First-principles data

cubic Na6PbI8 (Fm-3m, #225) was studied in r2SCAN shifted to the HSE06 gap + SOC, where its onset of direct absorption at 10 per μm equals 3.52 eV, its direct absorption at 589 nm equals 0.00 per μm and its efficiency of an ideal solar cell 0.5 μm thick by direct absorption equals 1.1 %.
cubic Cs2AgBiF6 (Fm-3m, #225) was studied in r2SCAN shifted to the HSE06 gap + SOC, where its onset of direct absorption at 10 per μm equals 4.44 eV, its direct absorption at 589 nm equals 0.00 per μm and its efficiency of an ideal solar cell 0.5 μm thick by direct absorption equals 0.0 %.